BaLaPdPt [Pmmn]
functional: r²SCAN+rVV10
calculated bandgap energy: 0.00 eV

CdZn$_{3}$P$_{8}$ [#5]
functional: HSE06
calculated min. direct gap: 2.23 eV
calculated E$_{g}$ (with SOC): 1.98 eV

NaLiMgSn$_{2}$Se$_{4}$ [#160]
functional: r²SCAN+rVV10
net spin moment: 0.00 μB/atom

Sb$_{3}$SeS$_{3}$ [#2], (011) face
functional: r²SCAN+D4
remark: perhaps lowered by a distortion
specific surface energy: 0.19 J/m^2

Hf$_{2}$CuZnGe$_{2}$ [#71], (001) face, slab: large
functional: r²SCAN
H adsorption energy (r2SCAN): -0.21 eV

Ga$_{5}$AlSb$_{5}$As [#156]
functional: HSE06
calculated bandgap energy: 0.72 eV

beta-Ta$_{3}$Ge, Sb in dilute solid solution
functional: r²SCAN
E$_{sol}$(Sb_Ge): 0.22 eV
ΔH$_{sol}$(Sb on Ge site) at saturation: 0.88 eV
relaxation volume of Sb on the Ge site: 7.4 Å³
binding energy E$_{bind}$ of the Sb–vacancy pair (Sb on the Ge sublattice): 0.75 eV

BeGaAl2GeN5 [Cmc21]
functional: r²SCAN
cell volume per atom: 10.2 Å³ per atom

NaCuAl2Si [P4/nmm]
functional: r²SCAN
D$_{calc}$: 3.22 g/cm³
atomisation energy per atom: 3.45 eV/atom
DOS at the Fermi level: 0.37 per eV per atom

HgCdTa$_{2}$O$_{7}$ [#74], neutral vacancy on the oxygen sublattice, oxygen-rich environment
functional: HSE06
defect formation energy: 2.00 eV

Ca$_{2}$GdTaO$_{6}$ [#4]
functional: r²SCAN
calculated bandgap energy: 4.74 eV

KNbTe$_{2}$ [#194]
functional: r²SCANh
cell volume per atom: 28.1 Å³ per atom